Simulation summary

formula & space group & system & theory & remark & result \\
\hline
Zr6PdZn & Pm-3 & - & r2SCAN meta-GGA & - & shear modulus 29 GPa; Young's modulus 81 GPa \\
HgZn3Te4 & Pmn2_1 & substitutional Bi on the Te site & r²SCAN+rVV10, against HSE06's band edges & - & donor transition level below the conduction band minimum 1.58 eV; acceptor ionization energy 0.46 eV; distance of the deepest charge transition level from the closer band edge 0.46 eV \\
(20-1)-oriented Hf2Sb3Te surface & Cm & - & r2SCAN meta-GGA & - & r²SCAN adsorption energy of F -1.309 eV \\
La36WMo5O72 & P-1 & - & r2SCAN meta-GGA & - & volume per atom 16.0 Å3/atom \\
ScSbSe3 & P2_1/m & - & r²SCAN+rVV10 & - & magnetization M 0.00 μB per atom \\
Hf5C4N & Immm & - & r2SCAN meta-GGA & - & E_form -1.32 eV/atom \\
Sr3Ge2N2 & P2_1/m & - & r2SCAN meta-GGA & - & crystallographic density Dx 4.63 g/cc; energy relative to competing phases -11 meV per atom; E_coh 4.06 eV/atom; D(EF) 0.15 per eV per atom \\
CdZr4N3 & P63/mmc & (10-11) surface & r2SCAN meta-GGA & - & specific surface energy 1.86 J/m2 \\
Y3Fe2Ge7 & C2/m & - & r2SCAN meta-GGA & another defect is cheaper & minimum site-exchange energy of two unlike atoms 1.65 eV \\
Ti3TaC2 & R-3m & - & r2SCAN meta-GGA & - & bulk modulus K 167 GPa \\
InGa4Sb5 & R3m & substitutional Li on the In site & the study of a defect (r²SCAN+rVV10, against HSE06's band edges) & - & defect formation energy (DFE) with EF at the center of the band gap, under defect-favoring growth conditions 0.77 eV \\
(21-30)-oriented CuAuGa2O4 surface & P-6m2 & - & r2SCAN meta-GGA & - & specific surface energy 1.10 J/m2 \\
Hf2Mn3Ge & P6_3/mmc & - & r2SCAN meta-GGA & - & bulk modulus K 98 GPa \\
BiSeS5 & P1 & - & r²SCAN+rVV10 & - & crystallographic density Dx 3.74 g/cc; energy relative to competing phases 140 meV per atom; E_coh 2.97 eV/atom \\
(010)-oriented orthorhombic SrNbO3 surface & - & - & r2SCAN meta-GGA & on the SrO side of (010), C next to Sr, H to O & dissociative chemisorption energy of CH4 with fragments on neighbouring sites at the r²SCAN level 0.67 eV \\
Y11Ni4Zn9 & Cmmm & - & r2SCAN meta-GGA & - & bulk modulus K 68 GPa \\